Calculations on an O atom (bonded to H and C, and to Zr of the surface; donating an H bond to O) of intact adsorbed CF3COOH on bare m-ZrO2(-111) surface (at a coverage of 0.75/nm²) with HSE06 ΔSCF on r²SCAN+rVV10 geometries (remark: its lab check passed, but had no case like this; at best metastable, as a reacted form is lower; a bond of the surface opens) yield a core-level O 1s binding energy (from the vacuum level of the adsorbate-free surface, calibrated to one measured line) of 537.97 eV and a core-level O 1s binding-energy shift (relative to the substrate's own line) of 2.79 eV.